First-principles data

tantalum boride Ta3B4 (Immm) / TASK (remark: not checked against measurements) / total Fermi surface area, summed over both spins: 28.5 Å⁻² / average Fermi velocity: 8.59 ×10⁵ m/s / Fermi-level DOS per atom: 0.225 states/(eV atom)
Zr-Pt-Ga compound ZrPtGa (P-62m) / LAK (remark: not checked against measurements; the lattice has imaginary phonons at 295 K in one or more functionals) / total Fermi surface area, summed over both spins: 11.0 Å⁻² / average Fermi velocity: 6.14 ×10⁵ m/s / Fermi-level DOS per atom: 0.200 states/(eV atom)
HfOsGe (P-62m) / TASK (remark: not checked against measurements; the lattice has imaginary phonons at 295 K in one or more functionals) / total Fermi surface area, summed over both spins: 18.9 Å⁻² / average Fermi velocity: 6.17 ×10⁵ m/s / Fermi-level DOS per atom: 0.361 states/(eV atom)